Within PBE, CO2 (Cc) is found to have an avg. NN distance at the C site (4 neighbors) of 1.403 angstrom.
CSi5 (C2/m, monoclinic) was studied in LDA, where its avg. NN distance at the C site (4 neighbors) equals 1.910 angstrom.
Within PBEsol, CGe3 (C2/m, monoclinic) is found to have an avg. NN distance at the C site (4 neighbors) of 1.871 angstrom.